Computed values

WTiS3Te [P3m1, No. 156]; HSE06+D3(BJ); minimum optical phonon frequency ω_min at the Γ point (imaginary modes negative): 43.30 cm⁻¹
Pt2SSe [P-4m2, No. 115]; HSE06; minimum optical phonon frequency ω_min at the Γ point (imaginary modes negative): 103.7 cm⁻¹
KPt2Se3 [R-3m, No. 166], at the lattice parameters of RbPt2Se3; PBEsol; minimum optical phonon frequency ω_min at the Γ point (imaginary modes negative): 47.41 cm⁻¹
Y2SbTe [R3m, No. 160]; PBEsol; minimum optical phonon frequency ω_min at the Γ point (imaginary modes negative): 103.0 cm⁻¹; phonon contribution to the basal-plane electrical resistivity at 300 K: 37.89 μΩ cm; c-axis ρ_e-ph at 300 K: 105.3 μΩ cm; e-ph coupling constant: 0.327; electron mean free path at 300 K: 4.957 nm
Hf2TaIrO8 [Cmm2, No. 35]; PBEsol; minimum optical phonon frequency ω_min at the Γ point (imaginary modes negative): 57.73 cm⁻¹
Co2AlSi [Fm-3m], +1.6% biaxial strain in the (110) plane; MACE-MPA-0 (machine-learned potential); minimum optical phonon frequency ω_min at the Γ point (imaginary modes negative): 209.7 cm⁻¹
Ta2Li [P2_1/m, No. 11]; CHGNet 0.3.0 (machine-learned potential) (remark: doubtful: it relaxed to a cell whose proportions differ from the given one's by over 8%); minimum optical phonon frequency ω_min at the Γ point (imaginary modes negative): 53.96 cm⁻¹
silicon carbide [Imm2, No. 44], -1.5% biaxial strain parallel to (001); PBEsol; minimum optical phonon frequency ω_min at the Γ point (imaginary modes negative): 297.1 cm⁻¹; directionally averaged lattice thermal conductivity κ_L at 300 K: 253.3 W/m·K; Tr(κ_L)/3 at 300 K with zero isotopic mass variance: 273.3 W/m·K [measured: unstrained SiC (6H, P63mc): thermal conductivity 4.9 W/(cm K) (300 K)]
Fr2CuAgO4 [Amm2], +3% uniaxial strain along [100]; r2SCAN; minimum optical phonon frequency ω_min at the Γ point (imaginary modes negative): 41.99 cm⁻¹
KNaCd2Bi2 [P4mm]; r2SCAN; minimum optical phonon frequency ω_min at the Γ point (imaginary modes negative): 25.06 cm⁻¹
Cd2Hg2ZnS5 [R3m, No. 160], (0001)-plane biaxial strain: +1.5%, cell clamped out of plane; r2SCAN; minimum optical phonon frequency ω_min at the Γ point (imaginary modes negative): 20.80 cm⁻¹
VCo3Zn2 [P4/mmm, No. 123]; HSE06; minimum optical phonon frequency ω_min at the Γ point (imaginary modes negative): 134.3 cm⁻¹
LaCoZn [P-6m2, No. 187]; PBEsol; minimum optical phonon frequency ω_min at the Γ point (imaginary modes negative): 82.72 cm⁻¹
Cu2CdSiSTe3 [Cm]; PBEsol; minimum optical phonon frequency ω_min at the Γ point (imaginary modes negative): 44.60 cm⁻¹
Al3BP3Sb [P3m1]; PET-OMAD-S (machine-learned potential); minimum optical phonon frequency ω_min at the Γ point (imaginary modes negative): 24.92 cm⁻¹
KAu2PSe4 [I222], at 1.5 GPa; HSE06; minimum optical phonon frequency ω_min at the Γ point (imaginary modes negative): 20.10 cm⁻¹
L21 MnFe2Ga; HSEsol (remark: not the ground state; doubtful); minimum optical phonon frequency ω_min at the Γ point (imaginary modes negative): -98.40 cm⁻¹
PbHg2ZnS4 [I-42m, No. 121]; HSE06; minimum optical phonon frequency ω_min at the Γ point (imaginary modes negative): 24.51 cm⁻¹
ScInS3 [P2_1/m, No. 11], uniaxial strain ∥ [010]: +1.5%; LDA; minimum optical phonon frequency ω_min at the Γ point (imaginary modes negative): 37.13 cm⁻¹
AgAlGeO4 [I-4, No. 82]; PET-OMAD-S (machine-learned potential); minimum optical phonon frequency ω_min at the Γ point (imaginary modes negative): 66.24 cm⁻¹; directionally averaged lattice thermal conductivity κ_L at 300 K: 2.066 W/m·K; κ_ph(300 K) perpendicular to the c axis: 2.146 W/m·K; c-axis phonon thermal conductivity κ_ph at T = 300 K: 1.907 W/m·K; Tr(κ_L)/3 at 300 K with zero isotopic mass variance: 2.072 W/m·K
Cd3ZnTe4 [Amm2, No. 38]; bond-order (force field); minimum optical phonon frequency ω_min at the Γ point (imaginary modes negative): 49.28 cm⁻¹
Mg4PtCu [I422]; r2SCAN; minimum optical phonon frequency ω_min at the Γ point (imaginary modes negative): 120.2 cm⁻¹
Pb6S5Se [C2/m, No. 12]; r2SCAN; minimum optical phonon frequency ω_min at the Γ point (imaginary modes negative): 24.51 cm⁻¹
SrCa3Sn2O8 [Pm]; HSE06; minimum optical phonon frequency ω_min at the Γ point (imaginary modes negative): 103.3 cm⁻¹